Crystal	Symmetry	System	Theory	W magnetic moment [μB]
Rh	#225	tungsten impurity atom on the (111) facet, vicinal (332) face without reconstruction, 12.3 Å terraces separated by close-packed B ledges (triangular microfacets), one W solute per 8.0 Å of ledge, replacing an outermost-layer Rh atom at the centre of the terrace	RPBE on rescaled PBEsol geometries	0.0